## Cu4Al in P213, No. 198
r²SCAN results
bulk modulus B: 146 GPa

## Pd3CdH in Pm-3m, No. 221, (1 1 1) facet
r²SCAN results
surface energy γ: 1.15 J/m²

## La2CuSi in Amm2
r²SCAN results
density ρ: 5.95 g cm⁻³
ΔE vs. competing phases: 38 meV atom⁻¹
cohesive energy of the solid: 4.61 eV atom⁻¹
Fermi-level density of states: 0.67 per eV per atom

## spinel magnesium orthogermanate, temperature: 300
HSE results
κ_ph at 300 K along the most thermally conductive direction, from the BTE at the HSE06 level: 31.18 W m⁻¹ K⁻¹
isotopically pure mean κ_L at 300 K (HSE06, BTE): 32.39 W m⁻¹ K⁻¹
4-phonon scattering normalised by total scattering for heat-transporting modes at 300 K (phonon Boltzmann equation, HSE06 hybrid DFT): 2.6 %
phonon mean free path at 50% cumulative lattice thermal conductivity at 300 K (BTE, HSE06): 110.5 nm
a-axis lattice thermal conductivity at 300 K (BTE, HSE06): 31.18 W m⁻¹ K⁻¹
phononic thermal conductivity κ_ph parallel to the crystallographic b axis at 300 K from the BTE at the HSE06 level: 31.18 W m⁻¹ K⁻¹

## two-layer pseudowollastonite (monocalcium silicate) in C2/c, No. 15
DD-RSH-CAM results
calculated bandgap: 8.92 eV

## Ni8Si in I4/mmm, No. 139, (4 1 1) facet
r²SCAN results
surface energy γ: 2.34 J/m²

## Ga4SbP3 in Amm2
r²SCAN+rVV10 results
magnetic moment per atom: 0.00 μ_B/atom

## Zr3Ru in I-42m, No. 121
r²SCAN results
calculated bandgap: 0.00 eV